| Formula | Symmetry | System | Theory | Remark | Result | measured |
|---|---|---|---|---|---|---|
| triclinic La3Ga3Al | P-1 | point defect Al_{Ga}^{0} (next to 1 Al and 1 Ga), 28-site supercell | r2SCAN+SOC | - | mean density of states in a window of roughly ±0.4 eV centred on EF 0.650 states/eV per atom | - |
| tetragonal Zr3Pt4As4 | I-42m | - | HISS | - | calculated bandgap 1.24 eV | - |
| monoclinic Ge2SbTe4 (110) surface | C2/m | 7.8 Å thick film | HSEsol | doubtful: it includes the strain energy of another functional's geometry | specific surface energy 0.26 J m-2 | - |
| hexagonal C (carbon) | P6/mmm | point defect v_{C}^{0}, 72-atom supercell, elemental reference states | TM | doubtful: it includes the strain energy of another functional's geometry | defect formation enthalpy ΔHf 8.11 eV | C (graphite, P63/mmc): vacancy formation energy = 7 eV (experimental estimate) |
| tetragonal ScMo2Al4 (101) surface | I4/mmm | 4.1 Å thick film | DFT-PBEsol | - | specific surface energy 1.82 J m-2 | - |
| Sc3NbPd12 | P4/mmm | neutral Pd vacancy (site 3 of 5), 32-atom cell | DFT-r2SCAN | - | avg. 1NN radial relaxation around the defect (+ outward, − inward) -0.021 Å; largest displacement of a host atom 0.040 Å | - |
| rhombohedral W7Ni6 (10-11) surface | R-3m | 4.1 Å thick film | DFT-PBEsol | - | calculated bandgap 0.00 eV | - |
| orthorhombic Ti3Pt2NiSi3 | Imm2 | point defect v_{Si}^{0} (next to 2 Ni, 2 Pt and 6 Ti), 36-site supercell | DFT-HSE06 | - | calculated largest energy gap near the Fermi level 0.308 eV | - |